optPBE-vdW predicts that BSiPN4 (space group R3) (+4.5% biaxial strain in the (10-10) plane, other dimensions held) has an energy relative to the unstrained structure of 68.06 meV per atom and a direction-averaged in-plane stress σip (positive for tension) of 18.66 GPa.
GFN1-xTB (tight binding) gives Ga4P3As (space group P3m1) (+1% biaxial strain in the (11-20) plane) an energy relative to the unstrained structure of 1.892 meV per atom and a direction-averaged in-plane stress σip (positive for tension) of 1.323 GPa.
PET-OMat-S+D3(BJ) (machine-learned potential) predicts that Al2PbBr6 (space group R3) (remark: without LO-TO splitting) has a highest-frequency Γ mode without LO–TO splitting of 463 1/cm.
PET-OMat-S (machine-learned potential) predicts that CaCdAl8O14 (space group C2) (+0.75% uniaxial strain along [010]) has an energy relative to the unstrained structure of 0.361 meV per atom and a stress along the uniaxial loading direction (positive for tension) of 1.223 GPa.
r²SCAN gives GaAl2N3 (space group I-4m2) (+2.4% uniaxial strain along [100], other dimensions held) an avg. NN distance rNN of 1.912 Å, a minimum first-shell distance around Ga of 1.957 Å and a longest Ga–X distance (X = first-shell neighbor) of 1.970 Å.
GGA-PBEsol predicts that Mg3HfZr2N6 (space group C2/m) has a polycrystalline shear wave velocity of 4.577 km/s and a θD from elastic constants of 672.5 K.
GGA-PBEsol predicts that InAl3P3As (space group P3m1) (remark: without LO-TO splitting) has a highest-frequency Γ mode without LO–TO splitting of 447 1/cm.
GGA-PBEsol gives LiO (space group P4_2/mnm) (at 3 GPa) an εs of 6.3.
GGA-PBEsol gives Rb2Cs2ThO4 (space group C2/m) an εs of 11.3.
GGA-PBEsol gives NaScMnCl6 (space group P312) (remark: without LO-TO splitting) a highest-frequency Γ mode without LO–TO splitting of 306 1/cm.
WC predicts that MgLaRhSi2 (space group I-4m2) has a D(E) averaged from about 0.2 eV below to about 0.2 eV above EF of 0.436 states/eV per atom.
r²SCAN gives ZnNiO2 (space group Pmmm) a polycrystalline shear modulus in the Voigt-Reuss-Hill approximation of 89.33 GPa, a modulus of elasticity (Hill average) of 234.0 GPa, a highest zone-center phonon frequency of the computed cell of 549.7 1/cm, a largest on-site spin moment of 1.602 μB, a ν_VRH of 0.309 and a longitudinal acoustic velocity (polycrystalline average) of 6.840 km/s.